DFT results

hybrid DFT (HSE06) predicts that mercury gallium telluride (space group C2/m) has a calculated Eg of 0.9 eV. hybrid DFT (HSE06) predicts that Li2ZnTiO4 (space group Pmn2_1) has a calculated Eg of 6.0 eV. hybrid DFT (HSE06) gives LuBiO3 (space group Pnma) a calculated Eg of 2.5 eV. r2SCAN+U predicts that CsFeO2 (space group Cmce) has a calculated Eg of 3.3 eV. hybrid DFT (HSE06) predicts that tin monoxide (space group P2_13) has a calculated Eg of 2.8 eV. In the lab, SnO (P4/nmm) shows a band gap of 0.7 eV (indirect, approximate). hybrid DFT (HSE06) gives WSe3Br6 (space group P-3) a calculated Eg of 0.6 eV. HSE06 with spin-orbit coupling predicts that ordered MgSn0.5Si0.5P2 (space group I-4) has a calculated Eg of 2.3 eV. hybrid DFT (HSE06) gives ScAsO4 (space group Cmcm) a calculated Eg of 6.0 eV. DFT (r2SCAN) predicts that TaIrSi (space group P-62m) has a calculated Eg of 0.0 eV. hybrid DFT (HSE06) predicts that potassium aluminum tungstate (space group P-3m1) has a calculated Eg of 6.3 eV. HSEsol gives LiCuS (space group F-43m) a calculated Eg of 2.3 eV. When LiCuS (phase not stated) is measured, the optical gap is 2.5 eV (assuming forbidden direct transition, sputtered film, optical transmission and reflection). hybrid DFT (HSE06) predicts that Cs2TaO2N (space group Cmcm) has a calculated Eg of 3.7 eV. hybrid DFT (HSE06) predicts that ThGeS (space group I4/mmm) has a calculated Eg of 0.0 eV. DFT (r2SCAN) gives TiNbS2 (space group Imm2) (spin-paired calculation) a calculated Eg of 0.0 eV. hybrid DFT (HSE06) gives BaLa2Be2HfO8 (space group P-3) a calculated Eg of 5.8 eV. hybrid DFT (HSE06) gives LaMg2H7 (space group P41212) a calculated Eg of 3.4 eV. hybrid DFT (HSE06) gives CsWTc2As3 (space group P2_1/m) a calculated Eg of 0.4 eV. hybrid DFT (HSE06) gives α-quartz beryllium fluoride a calculated Eg of 10.7 eV. hybrid DFT (HSE06) gives Tl2SiOF4 (space group P4/mbm) a calculated Eg of 3.9 eV. DFT (r2SCAN) gives SiNBr (space group Pca2_1) a calculated Eg of 5.0 eV. HSEsol predicts that Sr2SiSe4 (space group P21/m) has a calculated Eg of 3.0 eV. DFT (r2SCAN) gives Ca2SnO4 (space group Pbam) a calculated Eg of 3.5 eV. As measured, it has a band gap of 5.05 eV. HSEsol gives BaZnS2 (space group P3_121) a calculated Eg of 3.9 eV. DFT (r2SCAN) gives rubidium auride oxide (space group R-3c) a calculated Eg of 0.3 eV. hybrid DFT (HSE06) predicts that YAc3Te6 (space group P21/m) has a calculated Eg of 0.9 eV. hybrid DFT (HSE06) gives ordered PbZr0.5Ti0.5O3 (space group R3m) a calculated Eg of 3.8 eV. DFT-PBE gives CsLiWO4 (space group I-4) a calculated Eg of 4.8 eV. GW (G0W0 from r2SCAN) gives cubic cesium calcium bromide (start: r²SCAN) a calculated Eg of 7.3 eV. hybrid DFT (HSE06) gives (NH4)2B4O7 (space group Fdd2) a calculated Eg of 6.3 eV. DFT (r2SCAN) gives WMo2Rh6Zn (space group Amm2) a calculated Eg of 0.0 eV. DFT-PBE predicts that La2MgFeO6 (space group I4/m) has a calculated Eg of 0.0 eV. hybrid DFT (HSE06) gives CaSiO3 (space group I4/mcm) a calculated Eg of 6.0 eV.